| Compound | Symmetry | System | Theory | Remark | Result |
|---|---|---|---|---|---|
| Nb2Pd | I4/mcm, tetragonal | -2.4% biaxial strain in (001), no Poisson relaxation | r2SCAN meta-GGA | - | mean distance to the closest neighbouring atom 2.607 Å; minimum first-shell distance around Pd 2.576 Å; longest Pd–X distance (X = first-shell neighbor) 2.699 Å |
| ScSn3C3N | Pm, monoclinic | constrained to the GaSn3C3N lattice | HSE06 hybrid DFT | - | mean distance to the closest neighbouring atom 2.106 Å; average Sc-site bond length (4 nearest neighbors) 2.142 Å |
| PtPd3 | Pm-3m, cubic | constrained to the PtNi3 lattice | r2SCAN meta-GGA | - | mean distance to the closest neighbouring atom 2.562 Å; average Pd-site bond length (12 nearest neighbors) 2.562 Å |
| Co3TlAl2 | P4/mmm, tetragonal | constrained to the Co3GeAl2 lattice | r2SCAN meta-GGA | - | mean distance to the closest neighbouring atom 2.426 Å; average Tl-site bond length (8 nearest neighbors) 2.615 Å |
| ScPdAuSn | F-43m | on the lattice of ScPdCuSn | r2SCAN meta-GGA | - | mean distance to the closest neighbouring atom 2.799 Å; average Au-site bond length (8 nearest neighbors) 2.799 Å |
| WO3 (tungsten trioxide) | P-421m, tetragonal | -2.25% equibiaxial strain in (100) | HSE06 hybrid DFT | doubtful: two programs disagree under PBEsol | mean distance to the closest neighbouring atom 1.779 Å; minimum first-shell distance around O 1.747 Å; ε_zz (z normal to the (100) plane) 2.858 % |
| MgRh2CuB | P4/mmm, tetragonal | constrained to the MgRh2PtB lattice | r2SCAN meta-GGA | - | mean distance to the closest neighbouring atom 2.218 Å; average Cu-site bond length (2 nearest neighbors) 2.054 Å |
| ScZrSi2P2 | P4mm, tetragonal | constrained to the ScZrSi2As2 lattice | r2SCAN meta-GGA | - | mean distance to the closest neighbouring atom 2.624 Å; average P-site bond length (9 nearest neighbors) 2.986 Å |